Calculated properties

compound  case  theory  remark  result
amorphous HfO2 with 6.7 OH per nm²  reaction Hf(NMe2)4 → HfC8H24N4(H)* (in which the surface's O-H bond parts, with what it took from the surface in brackets; Hf(NMe2)4 = tetrakis(dimethylamido)hafnium) at a full inhibitor layer of butyl(dimethylamino)dimethylsilane (bound by SiMe2(nBu)(NMe2) + H* → SiC6H15* + C2H7N; 2.5 per nm²), less one molecule per cell,, 1.19 nm² cell  r2SCAN+rVV10  not checked against measurements; one patch of a glass that a learned potential made  transition-state energy (relative to the separated reactants) -0.53 eV; activation barrier (from the adsorbed state) 0.16 eV; reaction energy (from the separated reactants to the adsorbed products) -1.61 eV
clean Rh(111)  reaction [C5H14NSi]* + Hf(NMe2)4 → NMe2* + [C5H14NSi]Hf(NMe2)3* (Hf(NMe2)4 = tetrakis(dimethylamido)hafnium) at a full inhibitor layer of (dimethylamino)trimethylsilane (bound by SiMe3(NMe2) → SiC5H14N* + ½ H2; 2.0 per nm²), A = 0.99 nm² per cell  rev-vdW-DF2//r2SCAN+rVV10  not checked against measurements; from a constrained structure, not a true saddle; its electronic state is in doubt; r2SCAN+rVV10's magnetism here may be an artefact  transition-state energy (relative to the separated reactants) 3.13 eV; activation barrier (from the adsorbed state) 3.99 eV
amorphous InGaZnO4 surface with an OH density of 6.9 nm⁻²  reaction Ru(tmm)(CO)3 → Ru(tmm)(CO)2* + CO (Ru(tmm)(CO)3 = tricarbonyl(trimethylenemethane)ruthenium) at a full inhibitor layer of aniline (bound by aniline + OH* → C6H6N* + H2O; 4.3 per nm²), A = 1.16 nm² per cell  r2SCAN+rVV10  not checked against measurements; from a constrained structure, not a true saddle; one patch of a glass that a learned potential made; the slab has a lower form  transition-state energy (relative to the separated reactants) 4.12 eV; activation barrier (from the adsorbed state) 4.71 eV; shift of the transition-state energy by the inhibitor (inhibited less uninhibited surface, each at its best site) 3.46 eV
clean W(110)  reaction WOCl4 → WOCl4* (between the inhibitors) at a full inhibitor layer of butanethiol (bound by BuSH → C4H9S* + ½ H2; 6.1 per nm²), less one molecule per cell,, A = 1.48 nm² per cell  r2SCAN+rVV10  not checked against measurements; a lower path may exist; its electronic state is in doubt; the inhibitors move aside, over an unknown barrier; the reference layer relaxed to a lower form; the top may be a constrained point on the way into the layer  transition-state energy (relative to the separated reactants) -1.42 eV
OH-terminated wz-CoO(0001), 5.7 bridge-bonded OH per nm², a model for cobalt's native oxide  reaction [C4H9O3P]* + HfCl4 → Cl* + [C4H9O3P]HfCl3* at a full inhibitor layer of butylphosphonic acid (bound by BuPO3H2 → PC4H10O3* + H*; 2.8 per nm²), less one molecule per cell,, A = 1.40 nm² per cell  rev-vdW-DF2//r2SCAN+rVV10  not checked against measurements; from a constrained structure, not a true saddle; this method nearly closes the oxide's gap  transition-state energy (relative to the separated reactants) -1.58 eV; activation barrier (from the adsorbed state) 1.08 eV
clean Cu(111)  reaction Ru(PhEt)(Et-chd) → Ru(PhEt)* + Et-chd* (Ru(PhEt)(Et-chd) = (1-ethyl-1,4-cyclohexadiene)(ethylbenzene)ruthenium) at a full inhibitor layer of aniline (bound by aniline → C6H6N* + ½ H2; 5.4 per nm²), less one molecule per cell,, A = 1.48 nm² per cell  optB88-vdW//r2SCAN+rVV10  not checked against measurements; a surface atom is drawn up, over an unknown barrier; from a constrained structure, not a true saddle; the inhibitors move aside, over an unknown barrier  transition-state energy (relative to the separated reactants) 2.24 eV; activation barrier (from the adsorbed state) 3.15 eV; shift of the transition-state energy by the inhibitor (inhibited less uninhibited surface, each at its best site) 2.42 eV
α-cristobalite SiO2(101) with 4.9 Cl per nm²  reaction MoCl5 → MoCl4(Cl)* + Cl* (in which the surface's Si-Cl bond parts, with what it took from the surface in brackets), 1.63 nm² cell  HSE06-D3(BJ)//r2SCAN+rVV10 with a CCSD(T) cluster correction  r2SCAN+rVV10 missed its lab check on barriers  transition-state energy (relative to the separated reactants) 1.03 eV
bare Pt(111)  reaction Hf(NMe2)4 → Hf(NMe2)3* + NMe2* (Hf(NMe2)4 = tetrakis(dimethylamido)hafnium) at a full inhibitor layer of acetic acid (bound by AcOH → C2H3O2* + ½ H2; 7.2 per nm²), 1.67 nm² cell  r2SCAN+rVV10  not checked against measurements; a surface atom is drawn up, over an unknown barrier; from a constrained structure, not a true saddle; the inhibitors move aside, over an unknown barrier  transition-state energy (relative to the separated reactants) 2.09 eV; activation barrier (from the adsorbed state) 2.66 eV; shift of the transition-state energy by the inhibitor (inhibited less uninhibited surface, each at its best site) 5.47 eV
amorphous Al2O3 with 7.2 OH per nm²  reaction [C8H18O3P]* + Mo(CO)6 → [C8H18O3P]Mo(CO)5* + CO at a full inhibitor layer of octylphosphonic acid (bound by OctPO3H2 → OctPO3H2*; 4.5 per nm²), less one molecule per cell,, 1.11 nm² cell  r2SCAN+rVV10  not checked against measurements; one patch of a glass that a learned potential made; the reference layer relaxed to a lower form; the slab has a lower form  transition-state energy (relative to the separated reactants) 1.05 eV; activation barrier (from the adsorbed state) 1.66 eV; reaction energy (from the separated reactants to the adsorbed products) 0.91 eV; reaction energy (from the separated reactants to the separated products) 0.29 eV
clean Co(0001)  reaction CoCp2 → C10H9Co* + H* (by C-H scission; CoCp2 = bis(cyclopentadienyl)cobalt) at a full inhibitor layer of acetic acid (bound by AcOH → C2H3O2* + ½ H2; 6.8 per nm²), less one molecule per cell,, A = 1.47 nm² per cell  rev-vdW-DF2//r2SCAN+rVV10  not checked against measurements; the inhibitors move aside, over an unknown barrier  transition-state energy (relative to the separated reactants) 0.41 eV; shift of the transition-state energy by the inhibitor (inhibited less uninhibited surface, each at its best site) 1.46 eV; reaction energy (from the separated reactants to the adsorbed products) 0.09 eV
bare Mo(110)  reaction [C4H9S]* + Ta(NtBu)(NMe2)3 → NMe2* + [C4H9S]Ta(NtBu)(NMe2)2 (Ta(NtBu)(NMe2)3 = (tert-butylimido)tris(dimethylamido)tantalum) at a full inhibitor layer of butanethiol (bound by BuSH → C4H9S* + ½ H2; 5.9 per nm²), 1.54 nm² cell  rev-vdW-DF2//r2SCAN+rVV10  not checked against measurements; a surface atom is drawn up, over an unknown barrier; an inhibitor lifts off the surface, over an unknown barrier; from a constrained structure, not a true saddle  transition-state energy (relative to the separated reactants) 8.41 eV; activation barrier (from the adsorbed state) 8.96 eV
clean Ru(0001)  reaction CoCp2 → C10H9Co* + H* (by C-H scission; CoCp2 = bis(cyclopentadienyl)cobalt) at a full inhibitor layer of bis(dimethylamino)dimethylsilane (bound by SiMe2(NMe2)2 → SiC6H17N2* + ½ H2; 1.9 per nm²), less one molecule per cell,, A = 1.57 nm² per cell  optB88-vdW//r2SCAN+rVV10  not checked against measurements  transition-state energy (relative to the separated reactants) -0.93 eV; activation barrier (from the adsorbed state) 0.13 eV; shift of the transition-state energy by the inhibitor (inhibited less uninhibited surface, each at its best site) 0.36 eV; reaction energy (from the separated reactants to the adsorbed products) -1.78 eV
O-terminated TiN(111) with 1 ML O on the sites of the next N layer and H on 1/3 of the O atoms  reaction O-[C6H11]* + Hf(NMe2)4 → O-Hf(NMe2)3* + [C6H11]NMe2 (Hf(NMe2)4 = tetrakis(dimethylamido)hafnium) at a full inhibitor layer of 3-hexyne (bound by hexyne + H* → C6H11*; 3.1 per nm²), A = 1.62 nm² per cell  rev-vdW-DF2//r2SCAN+rVV10  not checked against measurements; from a constrained structure, not a true saddle; other bonds change too  transition-state energy (relative to the separated reactants) 5.70 eV; activation barrier (from the adsorbed state) 6.31 eV
Si(100)(2×1) saturated with one NH2/H pair per dimer (all NH2 on one side of the row)  reaction Si-H* + Ru(EtCp)2 → Si-Ru(EtCp)* + EtCpH (Ru(EtCp)2 = bis(ethylcyclopentadienyl)ruthenium) at a full inhibitor layer of butanethiol (bound by BuSH + NH2* → C4H9S* + NH3; 3.4 per nm²), A = 1.18 nm² per cell  r2SCAN+rVV10  not checked against measurements  transition-state energy (relative to the separated reactants) 1.85 eV; activation barrier (from the adsorbed state) 2.54 eV; reaction energy (from the separated reactants to the adsorbed products) 1.65 eV; reaction energy (from the separated reactants to the separated products) 1.30 eV
amorphous Si3N4, surface groups: 4.3 NH2/nm² + 4.3 NH/nm²  reaction [C8H17O3P]H* + Hf(NMe2)4 → [C8H17O3P]Hf(NMe2)3* + HNMe2 (Hf(NMe2)4 = tetrakis(dimethylamido)hafnium) at a full inhibitor layer of octylphosphonic acid (bound by OctPO3H2 + NH2* → PC8H18O3* + NH3; 4.3 per nm²), less one molecule per cell,, A = 1.16 nm² per cell  ωB97M-V//r2SCAN+rVV10  not checked against measurements; from a constrained structure, not a true saddle; its edge-sharing tetrahedra may be unusually reactive; one patch of a glass that a learned potential made; the reference layer relaxed to a lower form; the slab has a lower form  transition-state energy (relative to the separated reactants) 0.33 eV; activation barrier (from the adsorbed state) 1.09 eV
amorphous MoO3 (OH coverage 4.1 nm⁻²) as native molybdenum oxide, functionalized via O-H* + MoO2Br2 → O-MoO2Br* + HBr  reaction MoO2Br* + H2 → MoHOBr(OH)*, A = 1.46 nm² per cell  HSE06-D3(BJ)//r2SCAN+rVV10  not checked against measurements; from a constrained structure, not a true saddle; one patch of a glass that a learned potential made; the precursor's own reaction is doubtful; the reference surface relaxed to a lower form  transition-state energy (relative to the separated reactants) 1.78 eV
bare NiSi(010), in the setting Pnma, whose b is the shortest axis  reaction [C6H5N]H* + Ru(EtCp)2 → [C6H5N]Ru(EtCp)* + EtCpH (Ru(EtCp)2 = bis(ethylcyclopentadienyl)ruthenium) at a full inhibitor layer of aniline (bound by aniline → C6H6N* + H*; 2.7 per nm²), less one molecule per cell,, 1.13 nm² cell  optB88-vdW//r2SCAN+rVV10  not checked against measurements; from a constrained structure, not a true saddle; the slab has a lower form  transition-state energy (relative to the separated reactants) 2.59 eV
bare W-terminated (0001) surface of WC  reaction Ru(tmm)(CO)3 → C7H5O3Ru* + H* (by C-H scission; Ru(tmm)(CO)3 = tricarbonyl(trimethylenemethane)ruthenium), A = 0.88 nm² per cell  RPBE//r2SCAN+rVV10  r2SCAN+rVV10 missed its lab check on barriers  transition-state energy (relative to the separated reactants) -2.50 eV
OH-terminated a-WO3 (4.1 OH/nm²) as a model for tungsten native oxide  reaction [C2H5O]* + MoCl5 → Cl* + [C2H5O]MoCl4 at a full inhibitor layer of ethanol (bound by EtOH + OH* → C2H5O* + H2O; 3.4 per nm²), A = 1.46 nm² per cell  HSE06-D3(BJ)//r2SCAN+rVV10  not checked against measurements; a higher saddle may lie on the way; an unconfirmed saddle; one patch of a glass that a learned potential made  transition-state energy (relative to the separated reactants) 1.17 eV; activation barrier (from the adsorbed state) 2.28 eV
hydroxylated (0001) surface of hexagonal La2O3 with 10.0 OH groups per nm²  reaction Ru(tmm)(CO)3 → Ru(tmm)(CO)2* + CO (Ru(tmm)(CO)3 = tricarbonyl(trimethylenemethane)ruthenium) at a full inhibitor layer of butanethiol (bound by BuSH + OH* → C4H9S* + H2O; 5.8 per nm²), A = 1.20 nm² per cell  r2SCAN+rVV10  not checked against measurements; from a constrained structure, not a true saddle; the slab has a lower form; the surface has many forms, and lower ones may exist  transition-state energy (relative to the separated reactants) 7.72 eV; activation barrier (from the adsorbed state) 8.09 eV; shift of the transition-state energy by the inhibitor (inhibited less uninhibited surface, each at its best site) 6.92 eV
dimerized (100) face of Si0.5Ge0.5 (2×1 reconstruction, every dimer atom singly Cl-terminated)  reaction Cl* + PH2(tBu) → PH(tBu)* + HCl (PH2(tBu) = (tert-butyl)phosphine), A = 1.22 nm² per cell  r2SCAN+rVV10  this method missed its lab check on barriers; one random arrangement of the alloy  transition-state energy (relative to the separated reactants) 0.41 eV; largest barrier from a minimum on the path itself 0.82 eV
clean CoSi2(111) terminated by a Si-Co-Si trilayer  reaction [C6H6N]* + Ru(tmm)(CO)3 → [C6H6N]Ru(tmm)(CO)2* + CO (Ru(tmm)(CO)3 = tricarbonyl(trimethylenemethane)ruthenium) at a full inhibitor layer of aniline (bound by aniline → C6H6N* + H*; 3.6 per nm²), A = 1.10 nm² per cell  rev-vdW-DF2//r2SCAN+rVV10  not checked against measurements; from a constrained structure, not a true saddle  transition-state energy (relative to the separated reactants) 4.79 eV; activation barrier (from the adsorbed state) 5.31 eV